{"formula": "Al8Co2MgCa", "sg": "Cmmm, no. 65", "case": "(001) biaxial strain, ε = +1%", "xc": "r²SCAN", "remark": "doubtful: it includes the strain energy of another functional's geometry", "energy relative to the unstrained structure [meV per atom]": 4.655}
{"formula": "Sn2Ni2CuAg3", "sg": "Pm, no. 6", "case": "ε = +2% along [001], all other strain components zero", "xc": "GGA-PBEsol", "energy relative to the unstrained structure [meV per atom]": 3.077, "σ (uniaxial, tension positive) [GPa]": 3.184}
{"formula": "Fe5Mn2", "sg": "R-3m, no. 166", "case": "uniaxially strained by +3% along [0001]", "xc": "MACE-MPA-0 (machine-learned potential)", "energy relative to the unstrained structure [meV per atom]": 6.030, "σ (uniaxial, tension positive) [GPa]": 5.737}
{"formula": "BiSbSeTe2", "case": "two-dimensional structure, +2% in-plane biaxial strain", "xc": "GGA-PBEsol", "energy relative to the unstrained structure [meV per atom]": 5.576, "average in-plane stress (tensile positive) [N/m]": 1.510}
{"formula": "ZnMgO2", "sg": "P3m1, no. 156", "case": "(11-20) biaxial strain, ε = +0.75%", "xc": "PBEsol+D3", "energy relative to the unstrained structure [meV per atom]": 0.521, "mean in-plane stress σ∥ (positive = tensile) [GPa]": 0.996}
{"formula": "Ga6Na3K", "sg": "I4mm, no. 107", "case": "(001) biaxial strain, ε = -3%", "xc": "PET-MAD-S 1.6 (machine-learned potential)", "energy relative to the unstrained structure [meV per atom]": 12.96, "mean in-plane stress σ∥ (positive = tensile) [GPa]": -3.029}
{"formula": "LiSbTe2", "sg": "P-3m1", "case": "-1% uniaxial strain along [0001]", "xc": "r²SCAN", "energy relative to the unstrained structure [meV per atom]": 0.416, "σ (uniaxial, tension positive) [GPa]": -0.441}
{"formula": "germanium selenide", "case": "two-dimensional structure, -2% in-plane biaxial strain", "xc": "GGA-PBE", "energy relative to the unstrained structure [meV per atom]": 6.190, "average in-plane stress (tensile positive) [N/m]": -1.240}
{"formula": "VWC2", "sg": "Pmm2, no. 25", "case": "sheared by +1.2% between the [001] and [100] axes", "xc": "PET-OMat-S (machine-learned potential)", "energy relative to the unstrained structure [meV per atom]": 0.795, "shearing stress [GPa]": 2.117}
{"formula": "TiZrHfGeO8", "sg": "I-4, no. 82", "case": "uniaxially strained by +0.75% along [001]", "xc": "GGA-PBEsol", "energy relative to the unstrained structure [meV per atom]": 0.436, "σ (uniaxial, tension positive) [GPa]": 2.034}
{"formula": "Ge2SSe", "case": "two-dimensional structure, +1% in-plane biaxial strain", "xc": "WC", "energy relative to the unstrained structure [meV per atom]": 1.727, "average in-plane stress (tensile positive) [N/m]": 0.669}
{"formula": "SnHfSi2O8", "sg": "P2, no. 3", "case": "(010) biaxial strain, ε = +1%", "xc": "r²SCAN", "energy relative to the unstrained structure [meV per atom]": 1.629, "mean in-plane stress σ∥ (positive = tensile) [GPa]": 2.692}
{"formula": "Cd6Se5Te", "sg": "Cm", "case": "+1.5% biaxial strain in the (010) plane", "xc": "MACE-MPA-0 (machine-learned potential)", "energy relative to the unstrained structure [meV per atom]": 2.575, "mean in-plane stress σ∥ (positive = tensile) [GPa]": 0.884}
{"formula": "SnGe3Si2N8", "sg": "Pm", "case": "+0.8% uniaxial strain along [010]", "xc": "GGA-PBEsol", "energy relative to the unstrained structure [meV per atom]": 0.851, "σ (uniaxial, tension positive) [GPa]": 2.886}
{"formula": "GaSe", "case": "sheet, +1.5% uniaxial strain along a shortest lattice vector, other dimensions held", "xc": "DFT-LDA", "energy relative to the unstrained structure [meV per atom]": 1.664, "uniaxial membrane stress (negative in compression) [N/m]": 1.169}
{"formula": "MoW3S8", "sg": "P-6m2, no. 187", "case": "(0001) biaxial strain, ε = +1.5%", "xc": "PBE+D3(BJ)", "energy relative to the unstrained structure [meV per atom]": 6.658, "mean in-plane stress σ∥ (positive = tensile) [GPa]": 4.221}